Q: What does RPBE on r²SCAN geometries give for Re substituting for Ti in amorphous Ti35Al15N50 (site average) (remark: not checked against measurements; a learned potential made the glass; some hops don't start from their lowest state; sites were chosen for an easy hop of the host's atom)?
A: The barrier to hop into a neighbouring Ti vacancy is 0.71 eV.